We ran r²SCAN on MgZr₂Ga₂ (space group P4/mbm) and found that its mean Mg Bader volume is 7.1 Å3, its mean Zr Bader volume is 18.3 Å3 and its mean Ga Bader volume is 26.4 Å3. When C₁₀H₈O₂ (space group P2₁) is calculated with r²SCAN+rVV10 shifted to the HSE06 gap, the refractive index in the long-wavelength limit is 1.86, the optical permittivity ε_opt is 3.45, the refractive index at a wavelength of 589 nm is 1.94, the birefringence Δn at long wavelengths is 0.532, the optical birefringence at 589 nm is 0.627 and the V_d is 14. When UNBr (space group P4/nmm) is calculated with r²SCAN+rVV10, the elastic shear modulus is 37.7 GPa, the modulus of elasticity is 90.3 GPa, the lateral contraction ratio ν is 0.20, the ρ is 9.21 g/cc, the bulk modulus (K) is 26.7 GPa and the elastic anisotropy index Aᵁ is 6.3. We ran r²SCAN on KBeP3O9 (space group P212121) and found that its B/G is 1.24, its v_l is 5.54 km/s, its shear wave velocity is 3.46 km/s, its Debye sound velocity v_D is 3.81 km/s, its Debye temperature is 472 K and its glass limit of κ_lat is 1.2 W/m-K. We ran r²SCAN on MgFe₂Rh₃ (space group P4/mmm) and found that its J_s is 1.28 T and its spin polarization of the density of states at the Fermi level is 34 %. We ran r²SCAN on CoRh₄Pt (space group P4/mmm) and found that its imaginary part of the interband dielectric function at 0.5 eV is 218, its imaginary part of the interband dielectric function at 0.75 eV is 105, its imaginary part of the interband dielectric function at 1 eV is 75, its imaginary part of the interband dielectric function at 1.25 eV is 55, its imaginary part of the interband dielectric function at 1.5 eV is 41 and its imaginary part of the interband dielectric function at 2 eV is 30. We ran HSE on Cs₂MnNp₂S₆ (space group C2/m) and found that its calculated minimum direct energy gap is 2.21 eV. We ran r²SCAN+rVV10 on HgZrI4 (space group C2/c) and found that its V/N is 43.0 A^3/atom.